{"compound": "interstitial O in amorphous InGaZnO4 of low density (5.24 g/cm³)", "system": "at a site where it rests at charge 0 as a peroxide ion, with O bonded to Ga at 1.89 Å, Zn at 2.11 Å, and O bonded to Ga at 1.93 Å, Zn at 2.18 Å", "method": "HSE06 (relaxed in HSE06)", "remark": "a learned potential made the glass; not checked against measurements, and a related check on crystals missed; one site in one model; a lower form of another sort isn't counted", "(0/-1) thermodynamic transition level below the conduction band edge [eV]": 0.32, "(-1/-2) thermodynamic transition level below the conduction band edge [eV]": 1.94, "acceptor ionization energy (0/-1) [eV]": 2.22, "(-1/-2) thermodynamic transition level above the valence band edge [eV]": 0.61}